First-principles data

GFN1-xTB (tight binding) run on SnSi4C5 (#8), +0.5% uniaxial deformation along [010] (remark: doubtful) finished: me* = 0.42 mₑ
mBJ run on Ga2PAs (#31), under biaxial strain of -2% in the (001) plane (remark: doubtful: the k-points may have missed a band edge, or a crossing of bands) finished: me* = 0.58 mₑ
PBEsol run on InGa3AlAs5 (#5), C2 configuration, 50% heteroatomic pairs finished: me* = 0.03 mₑ
PBEsol run on stannite CuZn2GaS4, +2% uniaxial deformation along [001], cell otherwise fixed finished: me* = 0.15 mₑ
LAK run on B5Sb3As2 (#44) finished: me* = 0.31 mₑ
PBEsol run on Pb3Sn2O7 (#63) finished: me* = 0.77 mₑ
LAK run on ScInYN3 (#164) finished: me* = 0.44 mₑ
PBEsol run on CdZnGe4O10 (#38), under biaxial strain of -2.4% in the (001) plane finished: me* = 0.22 mₑ